Calculations on a pair made of a native Si interstitial and a substitutional Bi dopant (Si<sub>i</sub>–Bi<sub>Si</sub>) in diamond cubic elemental silicon (charge 0, spin 1/2, about Cs symmetry, nucleus: Si with 4 Si at 2.33 to 2.37 Å, 5.27 Å from the atom with the most spin, mean of 2 alike) with r2SCAN on HSE06 geometries yield a local spin population from Voronoi analysis of 0.015 electrons. Calculations on a Hf atom (bonded to 4 Cl, and to O and N of the surface) of intact adsorbed HfCl4 on HfO<sub>2</sub>(001) (monoclinic, aminated, 3.8 bridging NH<sub>2</sub> + 3.8 bridging OH per nm²) (adsorbed at an areal density of 0.95/nm²) with PBEsol ΔSCF on r2SCAN+rVV10 geometries (remark: not checked against measurements; the surface is metastable, as it has a lower form; less sure for a transition metal in a compound) yield a ΔE<sub>B</sub>(Hf 4f7/2) relative to Hf bound to 4 Cl in HfCl<sub>4</sub>(g) of -2.71 eV. Calculations on a pair made of interstitial H and a vacant Si site (H<sub>i</sub>–Va<sub>Si</sub>) in low quartz (silicon(IV) oxide) (net magnetization 1 μB (q = -2), 0 μB (q = -3), metastable geometry for q = -3) with r2SCAN meta-GGA (remark: one charge is never the lowest (negative U); an unsure charge correction; one vibration describes it poorly; such values missed their lab check) yield a dimensionless Huang–Rhys coupling constant S for the defect relaxing in charge state -2 from its charge -3 geometry of 18, a ħΩ (charge -2, -2/-3 configuration coordinate) of 42 meV, a dimensionless Huang–Rhys coupling constant S for the defect relaxing in charge state -3 from its charge -2 geometry of 100 and a ħΩ (charge -3, -2/-3 configuration coordinate) of 22 meV. With HSE06 ΔSCF, we obtain for a Si atom (bonded to 3 Si at 2.41 to 2.52 Å; 1.8 Å from the defect's centre; 8.4 Å into the Si from the interface) at a Si vacancy (charge -1; spin moment 1 μB; 7.6 Å into the Si from the interface) in a stack of SiO<sub>2</sub>/Si(001) at 1.5% biaxial tensile strain (remark: atoms' shifts narrowly missed their lab check; one small model of the interface; the mean of any spin-split line; includes a move of the unpaired electrons, which photoemission may not show; the frozen core made Si's shifts 12% too large in test molecules) a Si 2p binding energy shift with respect to the same atom without the defect of 0.16 eV. Calculations on a C atom (bonded to H, O and 2 C) of intact adsorbed iPrOH on pristine Cu<sub>2</sub>O(111) (adsorbed at an areal density of 0.81/nm²) with r2SCAN ΔSCF on r2SCAN+rVV10 geometries (remark: its lab check passed, but had no case like this; another termination may be more stable; the surface is metastable, as it has a lower form; includes a rearrangement of the slab; less sure, as electrons probably drifted into a level that the hole pulls down) yield a C 1s binding energy (referenced to the vacuum level of the adsorbate-free surface, calibrated to one measured line) of 292.24 eV. With HSE06 on r2SCAN geometries, we obtain for an In atom (neighbours O at 1.99, 2.04, 2.08 and 2.14 Å; nearest metal Ga at 3.19 Å; 2.4 Å from the defect) at an O vacancy (charge +2; the missing O was bonded to 2 In and 1 Ga; nearest metals Ga at 2.1 Å, In at 2.3 Å, In at 2.4 Å, In at 3.4 Å and In at 3.6 Å) in amorphous In-Ga-O with In:Ga = 2:1 (remark: such values missed their lab check, which had only other elements; a learned potential made the glass) a QCC C_Q for In-115 of 352 MHz and an EFG asymmetry parameter η of 0.72. With r2SCAN meta-GGA, we obtain for titanium segregated at the Ir(111)∥N-terminated wz-AlN(000-1) coincidence interface (area per solute 0.77 nm², supercell with 4:3 surface cells, rotation angle 30°, in-plane strains in AlN of 1% and 1%) (remark: this method missed its lab check; an idealized interface, with no sites tried inside the AlN; the fracture surfaces are metastable; includes a transfer of charge that parted faces wouldn't have) a Rice-Wang change in work of separation per solute atom, solute on the AlN fracture surface (negative if embrittling) of -1.84 eV and a shift in the work of separation per unit interface area due to segregation, for cleavage leaving the solute on AlN of -0.38 J m⁻². With transition-state theory on PBEsol, we obtain for a Ta monomer on Zr(0001) (remark: the same calculation in r2SCAN+rVV10 missed its lab check on barriers; the search for paths was incomplete) a jump rate per path along the easiest diffusion direction at 25 °C of 4e+08 s⁻¹, a jump rate per path along the easiest diffusion direction at 100 °C of 2e+09 s⁻¹, a jump rate per path along the easiest diffusion direction at 250 °C of 1.3e+10 s⁻¹ and a jump rate per path along the easiest diffusion direction at 400 °C of 3.5e+10 s⁻¹. Calculations on Si on Al's site in RhAl (Pm-3m) with RPBE on r2SCAN geometries (remark: not checked against measurements) yield a solution energy of Si relative to bulk Si and bulk Al of 1.01 eV. Calculations on a shorted capacitor of polar (Pca21) ZrO2 (001) between W(110) electrodes (8 cation planes thick, bcc W strained to fit the film, abrupt single-domain model, polarization counted from cubic fluorite, with 1/2 O added and 1/2 H added for each outermost cation at its top interface, at the top electrode) with LDA on r2SCAN+rVV10 geometries (remark: the same calculation in r2SCAN+rVV10 missed its lab check; includes any change in the interface's bonding) yield an n-type SBH difference between polarization states (away from minus toward the electrode) of 0.06 eV. Calculations on the band of the skeletal bend at C bonded to O and Ru (mixed with the skeletal bend at Ru bonded to six C and O; the 2nd highest in wavenumber of 3 such; 2 modes per cell) at the reacting site after the step Ru(dmbd)(CO)3 → Ru(dmbd)(CO)2* + CO (dmbd = 2,3-dimethylbutadiene) on hydroxylated α-Al2O3(0001), with 15.3 bridging OH per nm² (1.4 nm² cell) with DFT (PBEsol) (remark: not checked against measurements; the product may have lower forms; less sure, as it couples to atoms that were held) yield an IR intensity per cell with the field normal to the surface of 1.6 km/mol. Calculations on Re substituted at the Ti position in non-crystalline Ti<sub>35</sub>Al<sub>15</sub>N<sub>50</sub> (averaged over sites) with RPBE on r2SCAN geometries (remark: not checked against measurements; a learned potential made the glass; some hops differ from the host atom's; some hops don't start from their lowest state; sites were chosen for an easy hop of the host's atom) yield a defect-pair binding energy with a neighbouring V_Ti (positive: attractive, negative: repulsive) of -0.01 eV and an activation energy of the vacancy hop relative to that of Ti itself (difference in barriers minus vacancy binding) of 0.31 eV. With HSE06 hybrid DFT, we obtain for B on Si's site next to Cl on C's site in 4H-SiC (P63mc) (4H polytype, charge +1, spin 1/2, on the hexagonal site of C and the quasi-cubic site of Si, about C1 symmetry, nucleus: Si with 4 C at 1.89 to 1.91 Å and 1 Si at 2.64 Å, 2.64 Å from the atom with the most spin) a local spin population from Voronoi analysis of 0.056 electrons, a local p-channel spin population (PAW-sphere projection) of 0.001 electrons and a d contribution to the site's PAW-sphere spin magnetisation of 0.015 electrons. With HSE06 on r2SCAN geometries, we obtain for an O atom (bonded to 1 Ga and 2 Zn; 3.78 Å from the defect) at interstitial H (charge -1; as H on metal; nearest metals Zn at 1.6 Å, Zn at 1.7 Å, Zn at 2.7 Å, Zn at 2.9 Å and Zn at 3.0 Å) in amorphous Ga-Zn oxide (Ga:Zn = 1:5) (remark: such values missed their lab check; a learned potential made the glass; usually not the lowest form at this charge; includes a lasting rearrangement of the glass) a ¹⁷O NMR quadrupolar coupling parameter C_Q of 5.56 MHz. Calculations on an O atom (of a hydroxyl; neighbours Zn at 2.02 Å (which has 4 O), In at 2.15 Å (6 O), In at 2.26 Å (6 O); H at 1.003 Å; 1.0 Å from the defect) at interstitial H (charge +1; as a hydroxyl; nearest metals Zn at 2.2 Å, Zn at 2.5 Å, In at 2.6 Å, In at 2.6 Å and In at 2.8 Å) in amorphous In-Zn-O with In:Zn = 1:2 (spectrum broadened by 1 eV, photon energies calibrated using the experimental ZnO peak) with LAK with a full core hole on r2SCAN geometries (remark: not checked against measurements; a learned potential made the glass) yield a X-ray absorption cross-section σ at O K-edge peak 1 of 2 of 0.69 Mb and a peak absorption cross section at the oxygen K edge (2nd peak out of 2) of 1.48 Mb. Calculations on a-Ga-Zn-O (Ga:Zn = 5:1) containing an O_i defect (site-averaged, E<sub>F</sub> at the CBM, relative to ½O<sub>2</sub>) with r2SCAN meta-GGA (remark: a learned potential made the glass; not checked against measurements, and a related check on crystals missed) yield an energy required to form the defect in charge state 0 of 1.00 eV and an energy required to form the defect in charge state -2 of -1.93 eV.